Calculations on ordered Mg0.5Hg0.5S0.25Se0.75 (P3m1, no. 156) with r2SCAN+D3(BJ) yield a lowest q = 0 optical phonon frequency ν_opt (minus sign if imaginary) of 20.20 cm-1.

Calculations on SnAu5 (C2/m, no. 12) with PBEsol yield a lowest q = 0 optical phonon frequency ν_opt (minus sign if imaginary) of 39.01 cm-1.

With PBEsol, we obtain for Al2PdPt3Y2 (P3m1, no. 156) a lowest q = 0 optical phonon frequency ν_opt (minus sign if imaginary) of 67.46 cm-1, a phonon-limited basal-plane resistivity at room temperature of 15.72 uOhm cm, a c-axis ρe-ph at room temperature of 28.01 uOhm cm, an EPC constant λ of 0.326 and an electronic mean free path at room temperature of 8.550 nm.

With PBEsol, we obtain for InNaGeF6 (P312, no. 149) (fixed NaInSnF6 cell) a lowest q = 0 optical phonon frequency ν_opt (minus sign if imaginary) of 37.86 cm-1, a mean electronic dielectric constant ε∞ of 2.309, a zero-frequency electronic refractive index (directional average) of 1.520 and a birefringence (ne − no) of 0.016.